First-principles data

Task: estimate the DFT-r2SCAN result for La2Rh3GaSi4 (P-4m2).
Answer: density of states within about 0.4 eV of the Fermi energy 0.525 states/eV per atom

Task: estimate the LDA+U result for a Zr-on-vanadium substitution in zircon-type GdVO4 (25% Zr doping).
Answer: net spin magnetisation per cell 27 μ_B and largest single-site spin moment (m_max) 6.861 μ_B